| crystal | system | theory | remark | core-level Ta 4f7/2 binding-energy shift (relative to the substrate's own line) [eV] |
|---|---|---|---|---|
| clean (100) facet of the cubic polymorph of TaN (distorted structure) | surface Ta atom (bonded to 5 N, and to N of the adsorbate; 0.6 Å below the adsorbate-free surface's top heavy atom) beside intact adsorbed pyrrole, coverage 0.65 per nm² | RPBE ΔSCF on r2SCAN+rVV10 geometries | its lab check passed, but had no case like this; the thin slab distorts; the surface is metastable, as it has a lower form; the slab is probably too thin, so it may be 0.4 eV off | -0.18 |